When the reaction O-H* + Zr(NMe2)4 → O-Zr(NMe2)3* + HNMe2 (Zr(NMe2)4 = tetrakis(dimethylamido)zirconium) at a full inhibitor layer of bis(dimethylamino)dimethylsilane (bound by SiMe2(NMe2)2 + H* → SiC4H12N* + C2H7N; 2.3 per nm²), less one molecule per cell, on hydroxylated m-ZrO₂(-111) with 4.5 bridging OH/nm² (A = 1.33 nm², P = 10 Pa) is calculated with transition-state theory on ωB97M-V//r2SCAN+rVV10 (remark: not checked against measurements; with estimated vibrations), the Arrhenius activation energy of the reaction from the adsorbed state (250 °C) is 0.50 eV, the log10 of the rate constant of the reaction from the adsorbed state in s⁻¹ (250 °C) is 8.3, the log10 of the reverse rate constant in s⁻¹ (250 °C) is 6.8 and the log10 of the reaction probability per collision (250 °C) is 0.0. We ran r2SCAN-D4/SMD//B3LYP-D4 on the aqueous oxidation of the Ge-Si bond of Ge(OSiH3)3-SiH3 (a cluster model of SiGe under its native oxide) by H2O2 (3 further explicit waters, etchant at 1 mol/L, multistep oxidation) (remark: this method missed its lab check; in ωB97M-V/SMD it lies below a neighboring minimum, so is no barrier from that side) and found that its Gibbs energy of the first transition state relative to the separated reactants (Si-O forms and H transfer, 25 °C) is 48.4 kJ/mol. When monoclinic (P21/c) Hf0.5Zr0.5O2 with Al on 12.5% of the cation sites, Ti on 6.25% of the cation sites and compensating vacancies on 3.12% of the O sites (stress-free, one quasi-random Hf13Zr13Al4Ti2O62 cell) is calculated with r2SCAN (remark: not checked against measurements), the mean optical permittivity is 4.58. We ran ωB97X-D3(BJ) on gaseous IF3⁺ (doublet, cation of: iodine trifluoride) and found that its harmonic wavenumber (mode 1 of 6 in ascending order) is 117 cm-1, its harmonic wavenumber (mode 2 of 6 in ascending order) is 230 cm-1, its harmonic wavenumber (mode 3 of 6 in ascending order) is 337 cm-1, its harmonic wavenumber (mode 4 of 6 in ascending order) is 670 cm-1, its harmonic wavenumber (mode 5 of 6 in ascending order) is 699 cm-1 and its harmonic wavenumber (mode 6 of 6 in ascending order) is 757 cm-1.